compound	symmetry	method	result
Ba₂S₄Sn	Ama2, orthorhombic	r2SCAN and r2SCAN+rVV10	na 2.174; n (E ∥ b) 2.125; refractive index for light polarized along the c axis 2.211
AsBa₂Ca₂OSb	I4mm, tetragonal	r2SCAN and r2SCAN+rVV10	refractive index for light polarized perpendicular to the c axis 2.879; refractive index for light polarized along the c axis 2.598
C₃H₅N₅O₃Zn	Cc, monoclinic	r²SCAN	refractive index for light polarized along the c axis 1.530; n (E ∥ b) 1.710; refractive index n for polarisation along θ = 66° from z, φ = 0° from x 1.766
lanthanum yttrium oxide	C2, monoclinic	r²SCAN	refractive index n for polarisation along θ = 38° from z, φ = 180° from x 1.974; n (E ∥ b) 1.975; refractive index n for polarisation along θ = 52° from z, φ = 0° from x 1.979
Ba₃O₉Y₄	R32, rhombohedral	r²SCAN	refractive index for light polarized perpendicular to the c axis 1.968; refractive index for light polarized along the c axis 1.991
BaSrSeS	R3m	r2SCAN and r2SCAN+rVV10	refractive index for light polarized perpendicular to the c axis 2.144; refractive index for light polarized along the c axis 2.145
ordered Sr₀.₅Ca₀.₅Ga₂O₄	Imm2, orthorhombic	r²SCAN	na 1.775; n (E ∥ b) 1.828; refractive index for light polarized along the c axis 1.822
InKP₂S₇	C2, monoclinic	r²SCAN	refractive index n for polarisation along θ = 3° from z, φ = 180° from x 1.947; n (E ∥ b) 2.171; refractive index n for polarisation along θ = 87° from z, φ = 0° from x 2.243
Bi₂GeO₅	Cmc2₁, orthorhombic	r²SCAN	na 2.145; n (E ∥ b) 2.217; refractive index for light polarized along the c axis 2.234
ordered Sc₀.₁₂₅Al₀.₈₇₅N	Cm, monoclinic	r²SCAN	refractive index n for polarisation along θ = 0° from z, φ = 0° from x 2.111; n (E ∥ b) 2.112; na 2.152
BeSe₂Zn	Pna2₁, orthorhombic	r²SCAN	na 2.419; n (E ∥ b) 2.443; refractive index for light polarized along the c axis 2.460
BaAg2GeSeS3	P1	r²SCAN	refractive index n for polarisation along θ = 86° from z, φ = −135° from x 2.388; refractive index n for polarisation along θ = 53° from z, φ = 132° from x 2.533; refractive index n for polarisation along θ = 37° from z, φ = −40° from x 2.600
AlPSi	R3m, rhombohedral	r²SCAN	refractive index for light polarized perpendicular to the c axis 2.989; refractive index for light polarized along the c axis 3.042
P₂S₆Zr	Fdd2, orthorhombic	r²SCAN	na 2.017; n (E ∥ b) 2.202; refractive index for light polarized along the c axis 2.436
Ge₂S₁₄Y₆Zn	P3, trigonal	r²SCAN	refractive index for light polarized perpendicular to the c axis 2.591; refractive index for light polarized along the c axis 2.633
niobium oxide dibromide	C2, monoclinic	r2SCAN and r2SCAN+rVV10	refractive index n for polarisation along θ = 75° from z, φ = 0° from x 2.045; n (E ∥ b) 2.303; refractive index for light polarized along the c axis 2.607